| compound | symmetry | case | method | remark | result |
|---|---|---|---|---|---|
| C2* → 2 C* on the Co/Si-terminated CoSi(100) surface | - | - | r2SCAN+rVV10//rev-vdW-DF2 | the same calculation in rev-vdW-DF2 missed its lab check; the surface itself rearranges; the slab's lower magnetic state isn't used | E_TS − E_IS, with the adsorbed reactant as initial state 2.37 eV |
| o-HfO2 | Pca21, No. 29 | Y(Hf) | r2SCAN with HSE06 band edges + a polaron self-interaction correction | a charge may not be stable; this method missed its lab check on levels | no-phonon line energy for electron trapping by the defect in charge state 0 5.28 eV; reorganisation energy λ for electron capture by a centre of charge 0 1.11 eV; mean phonon energy ħω for electron capture at q = 0 52 meV; S (Huang–Rhys, lower bound) for e⁻ capture at q = 0 21.2; classical nonradiative multiphonon (NMP) barrier for electron capture in charge state 0 3.94 eV; free-to-bound emission linewidth at 300 K (electron capture in charge state 0) 0.65 eV |
| amorphous SiO2 with 4.1 OH per nm² | - | reaction O-H* + RuO4 → O-RuO3(OH)* at a full inhibitor layer of acetic acid (bound by AcOH + OH* → C2H3O2* + H2O; 3.4 per nm²), less one molecule per cell,, 1.45 nm² cell | r2SCAN+rVV10 | one patch of a glass that a learned potential made; the slab has a lower form | shorter reacting H–O bond distance at the saddle point 1.10 angstrom; larger reactive H-O separation at the transition state 1.36 angstrom; Ru–O distance between the reacting atoms in the transition state 2.24 angstrom |
| the gas-phase ion-pair formation e⁻ + Ru(allyl)(CO)3 → Ru(allyl)(CO)2⁻ + CO⁺ + e⁻ | - | - | ωB97M-V//ωB97X-D3(BJ) | not checked against measurements | thermodynamic threshold energy at 0 K 13.67 eV |
| gas-phase ion-pair formation e⁻ + SnCp(OH) → Sn(OH)⁺ + Cp⁻ + e⁻ | - | - | r2SCAN-D4//ωB97X-D3(BJ) | not checked against measurements | thermodynamic threshold energy at 0 K 7.71 eV |
| SiGe (F-43m) at a substitutional P doping level of 7.3×10²⁰ cm⁻³ (Si-site dopant fraction x = 3.12%) | - | ordered alloy, periodic array of neutral dopants, at the undoped r2SCAN lattice, no spin-orbit coupling | r2SCAN | not checked against measurements | penetration of the Fermi level into the conduction band 0.213 eV |
| bare C54-TiSi2(001) | - | surface Ti atom (bonded to H and 8 Si; 0.1 Å below the adsorbate-free surface's top heavy atom) beside intact adsorbed acetone, coverage 0.64 per nm² | RPBE ΔSCF on r2SCAN+rVV10 geometries | its lab check passed, but had no case like this; the thin slab distorts; the surface is metastable, as it has a lower form; its calibration, in a metal, may not carry over | binding energy E_b of the titanium 2p3/2 level with respect to the Fermi energy after calibration to one experimental line 453.71 eV |
| Si-I | - | Re(Si) | r2SCAN with HSE06 band edges | unreliable, as a larger cell changes the relaxation energy greatly | mean phonon energy ħω for electron capture at q = 0 42 meV |
| the reaction Mo((CH3)3CN)2(N(CH3)2)2* → Mo((CH3)3CN)2(CH3NCH2)(N(CH3)2)* + H* on Mo(110) precovered with 4.6 H per nm² | - | 1.75 nm² cell | r2SCAN+rVV10//rev-vdW-DF2 | the same calculation in rev-vdW-DF2 missed its lab check on clean surfaces' barriers | E_TS − E_IS, with the adsorbed reactant as initial state 0.41 eV; transition-state energy relative to the gas-phase reactant -4.82 eV; transition-state destabilisation relative to the clean surface, both energies referenced to the gas (positive = less stable) 0.01 eV |
| AlH(CH3) adsorbed on Al-terminated θ-CuAl2(001) precovered with 2.2 hfac per nm² | - | 1.83 nm² cell, hfac: hexafluoroacetylacetonate | rev-vdW-DF2 | the layer rearranges into a lower form than its reference; the search may have missed a lower arrangement of the layer | minimum Al-Al bond length between adsorbate and surface 2.62 angstrom; d_min(H–Al), adsorbate H to surface Al 1.71 angstrom; Al–C bond distance in the adsorbate 1.96 angstrom; C–H bond distance in the adsorbate 1.10 angstrom; Al–H bond distance in the adsorbate 1.75 angstrom |
| melt-quenched amorphous InGaZnO4 (quench rate 270 K/ps) | - | O atom (bonded to 1 In and 3 Zn at 1.88 to 2.16 Å), defect-free, quenched sample 4 | r2SCAN | such values missed their lab check; a learned potential made the glass | C_Q (e²qQ/h) of ¹⁷O 2.40 MHz; EFG tensor asymmetry 0.39 |
| gas-phase dissociative electron attachment e⁻ + SiH(vinyl) → Si(vinyl)⁻ + H | - | - | PBE0-D3(BJ)//ωB97X-D3(BJ) | not checked against measurements | thermodynamic threshold energy at 0 K 1.85 eV |
| gas-phase dissociative ionization e⁻ + BH(OtBu) → BH + OtBu⁺ (rearranged) + 2 e⁻ | - | - | B2GP-PLYP-D3(BJ)//ωB97X-D3(BJ) | not checked against measurements | thermodynamic threshold energy at 0 K 11.11 eV |
| the reaction HCHO* → HCO* + H* on Si-terminated IrSi(011) (axes b < a < c) | - | - | harmonic transition-state theory on r2SCAN+rVV10//rev-vdW-DF2 | the same calculation in rev-vdW-DF2 missed its lab check on barriers | log10 of the forward rate constant in s⁻¹ at 200 °C 6.4; log10 of the forward rate constant in s⁻¹ at 300 °C 7.6; log10 of the forward rate constant in s⁻¹ at 400 °C 8.4; log10 k_b (s⁻¹ per site, unit coverages) at 300 °C 7.0; log10 of the reaction probability per gas-surface collision at 300 °C 0.0 |
| monoclinic (P21/c) HfO2 with Ba on 3.12% of the cation sites and compensating vacancies on 1.56% of the O sites | - | clamped to the polar phase's (111) plane at 0% biaxial strain, in its own lowest orientation, one quasi-random Hf31BaO63 cell | r2SCAN | not checked against measurements; the monoclinic phase is strongly distorted | ΔE vs. polar Pca21 film 33.0 meV per formula unit |
| atomic F on the Si-terminated tetragonal WSi2(112) surface | - | 1.2 F atoms/nm², most stable site | rev-vdW-DF2 | - | F height above the topmost atoms of the clean surface 1.70 angstrom; r(F–nearest Si) 1.64 angstrom; Bader effective charge of F -0.85 e |
| F/InP(110) with 20.4 F atoms nm⁻² adsorbed on the originally clean surface | - | removal of one surface atom as PF3(g), 1.47 nm² cell | r2SCAN+rVV10 | not checked against measurements; a rebuilt layer, which a real surface needn't reach; an upper bound | lowest removal energy found among the sites, with any ligands supplied by the surface 0.60 eV |
| aqueous cleavage of the Sn-O bond of Sn(OH)3-OIn(OH)2(H2O) (a cluster model of an oxide of In, Ga, Zn or Sn, such as IGZO or ITO) by HF with H3O⁺ | - | 3 further explicit waters, etchant at 1 mol/L, its parts already together, a path on which the metal first binds the new group | PBE0-D3(BJ)/SMD//B3LYP-D4 | this method missed its lab check; the metal has fewer neighbors than in many solids, so may react far more easily than its film; the metal may hold too few waters; ωB97M-V's barriers on metals are below measured ones; forms with a further bridge, which can be much lower, were left out | ΔG‡(25 °C, largest rise from reactants or any earlier minimum) 51.0 kJ mol⁻¹; lg(k/s⁻¹) per bond from Eyring theory at 25 °C and c(preassociated etchant) = 1 mol/L 3.9 |
| amorphous Si2N2O | - | reaction Si-O + NH3 → Si-NH2 + H-O of one molecule with one Si-O bond, at one 1.67 Å bond picked for a low product, with the attacked Si bonded to 2 O and 2 N, and the leaving O to 2 Si at an angle of 89° to the bond | r2SCAN+rVV10 | a learned potential made the glass; a higher saddle may lie on the way | calculated Γ-point band gap of the cell at the transition state 3.24 eV |
| adsorbed Rh monomer on the clean (0001) surface of beta-Si3N4 | - | - | PBEsol | the same calculation in r2SCAN+rVV10 missed its lab check on barriers; the surface is metastable, as it has a lower form | hopping barrier along the easiest diffusion direction 2.365 eV |
| the gas-phase ligand exchange YCl3 + Al(CH3)3 → Y(CH3)Cl2 + Al(CH3)2Cl | - | - | ωB97X-D3(BJ) | - | d(Y–C) of the new bond in the first product 2.31 angstrom; MBO(Y–C) for the new bond in the first product 0.97; Y Hirshfeld charge (first product) 0.90 e; Al-Cl bond length in the second product (bond formed by the reaction) 2.11 angstrom; Al–Cl Mayer bond order in the second product (new bond) 1.14; net charge on Al in the second product from Hirshfeld population analysis 0.58 e |
| MoSe2/WSe2/MoSe2 trilayer with AbA BcB CaC stacking (bottom to top) | - | sites lettered from the bottom, anions in capitals, strained to a common lattice | r2SCAN+rVV10 | not checked against measurements | upward e⁻ transfer (layer 1 → layer 2) 0.31 ×10¹² cm⁻²; upward e⁻ transfer (layer 2 → layer 3) 2.57 ×10¹² cm⁻² |
| cubic W | Im-3m, No. 229 | in tension along [111], other stresses relaxed | r2SCAN | - | ε_trans (⊥ load, ⊥ [1-10]) at ε_axial = +1% -0.3 %; ε_trans (⊥ load, ⊥ [1-10]) at ε_axial = +2.5% -0.7 %; ε_trans (⊥ load, ⊥ [1-10]) at ε_axial = +5% -1.4 %; ε_trans (⊥ load, ⊥ [1-10]) at ε_axial = +7.5% -2.1 %; ε_trans (⊥ load, ⊥ [1-10]) at ε_axial = +10% -2.8 %; ε_trans (⊥ load, ⊥ [1-10]) at ε_axial = +12.5% -3.4 % |
| gas-phase dissociative electron attachment e⁻ + SeMe(SiH3) → Se(SiH3) + CH3⁻ | - | - | B2GP-PLYP-D3(BJ)//ωB97X-D3(BJ) | not checked against measurements | thermodynamic threshold energy at 0 K 2.63 eV |
| gas-phase dissociative electron attachment e⁻ + SeMe(SH) → SeMe + SH⁻ | - | - | ωB97M-V//ωB97X-D3(BJ) | not checked against measurements | thermodynamic threshold energy at 0 K 0.10 eV |
| Ge(110), with one H on each top Ge atom | - | etch step (*Ge)(*GeH)2GeH + NH3(g) → (*Ge)(*GeH)GeH(NH2) + *GeH2 (NH3 breaking the Ge-Ge chain bond), 1.36 nm² cell | RPBE//r2SCAN+rVV10 | not checked against measurements | reactant adsorption energy (negative if bound) 0.05 eV; reaction energy from separated reactants to product 1.76 eV |
| gaseous W(C6H6) | - | name: (benzene)tungsten | binary-encounter-Bethe (BEB) theory on Hartree-Fock orbitals with an ωB97M-V threshold | not checked against measurements; Hartree-Fock's electronic state may differ from DFT's; a ground state's spin is unsure | total electron-impact ionization cross section Q_ion(50 eV) 19.3 Å²; total electron-impact ionization cross section Q_ion(70 eV) 19.7 Å²; total electron-impact ionization cross section Q_ion(100 eV) 18.7 Å²; total electron-impact ionization cross section Q_ion(200 eV) 14.5 Å²; total electron-impact ionization cross section Q_ion(500 eV) 8.41 Å²; total electron-impact ionization cross section Q_ion(1000 eV) 5.07 Å² |
| 4H-SiC | P63mc, No. 186 | As(Si)-O(C) pair, in its lowest form at each charge | HSE06 | the pair may not be bound; its two charges lie on unlike sites or axes; a charge isn't stable at this strain; not checked against measurements | defect level E(+3/+2) − E_v, (001) biaxial strain of +2% -0.261 eV; (+3/+2) charge transition level above the VBM at -1% strain under uniaxial stress along [100], most favorable defect orientation -0.029 eV; (+3/+2) charge transition level above the VBM at +1% strain under uniaxial stress along [100], most favorable defect orientation -0.060 eV |
| layered hexagonal (held flat) AlN with Si on 12.5% of the cation sites and compensating vacancies on 4.17% of the cation sites | - | stress-free, one quasi-random Al40Si6N48 cell | r2SCAN+rVV10 | not checked against measurements | ΔE relative to wurtzite 221.8 meV per formula unit |
| gaseous WClBr | - | name: bromochlorotungsten | r2SCAN-D4//ωB97X-D3(BJ) | not checked against measurements; a ground state's spin is unsure; the ion may have a lower form | adiabatic electron affinity 1.89 eV; vertical detachment energy of the anion 2.17 eV |
| LuAlB4 | Cmmm | r2SCAN structure, axes c < a < b | LAK + Boltzmann transport with a constant mean free path | the same calculation in r2SCAN missed its lab check; so anisotropic that a polycrystal's value can lie far from the mean | n_H(295 K) from the magnitude of the mean Hall coefficient 3.52 ×10²² cm⁻³; Hall mobility per nm of mean free path at 295 K 0.818 cm²/Vs |
| indium and niobium co-doped tetragonal-phase HfO2 (P42/nmc), at 12.5% and 12.5% of cation sites, respectively | - | stress-free, one quasi-random Hf24In4Nb4O64 cell | r2SCAN+rVV10 | not checked against measurements; the tetragonal cell is distorted, and is tetragonal only on average | isotropic aggregate bulk modulus, (K_V + K_R)/2 182 GPa; isotropic aggregate shear modulus, (G_V + G_R)/2 52 GPa |